Simulation summary

Hf2Zr3NbN6 in P2/m, #10, O_i^{×}, supercell of 24 atoms
functional: PBEsol
density of states within about 0.4 eV of the Fermi level: 0.285 states/eV per atom

AlInP2 in P-4m2
functional: PBEsol
shear modulus (Hill average): 38.17 GPa
Young's modulus (Hill average): 98.24 GPa
energy of mixing from InP and AlP in the F-43m structure: 10.88 meV/atom
Poisson's ratio (Hill average): 0.287
longitudinal speed of sound in a polycrystal: 5.860 km/s
transverse speed of sound in a polycrystal: 3.204 km/s

HgZnCl4, sheet
functional: WC
ionization energy: 7.47 eV

LaYPd5Zn5 in P3m1
functional: PBEsol
lattice constant a: 5.295 Å
lattice constant c: 8.565 Å

BaSr3Al2Nb2O12 in I4mm
functional: PBEsol
remark: doubtful
hole mass (harmonic mean over directions): 1.420 m_e

Al2TaNbO8 in Pnc2, #30, V_Al^{×} (site 2 of 2), supercell of 48 atoms
functional: r2SCAN
mean outward shift of the defect site's first shell of neighbours: 0.162 Å
largest shift of a host atom: 0.267 Å

PbSnS2 in Amm2, #38, 2D slab, number of layers: 2
functional: rVV10
remark: doubtful
electron affinity: 2.90 eV

ZrTi3O8 in Cmmm, #65
functional: PBE
energy of formation: -3.10 eV/atom

MgZnSe2 in R3m, #160
functional: LAK
remark: doubtful: it includes the strain energy of another functional's geometry
energy of formation: -1.16 eV/atom

Cs3RbBr2I2 in R-3m, #166, S_I, sublattice concentration 1/8
functional: PBEsol
lattice constant a: 5.123 Å
lattice constant c: 51.05 Å
mean distance from the doped site to its 6 nearest neighbours: 3.618 Å
change in volume per atom: -1.488 %

Nb2W2Mo (100) surface in C2/m, #12, d_slab = 19.4 Å
functional: LDA
work function: 3.89 eV

TiWO5 in Pmn21, (100) surface, 7.6 Å film
functional: WC
remark: doubtful: it includes the strain energy of another functional's geometry
surface energy: 0.53 J/m2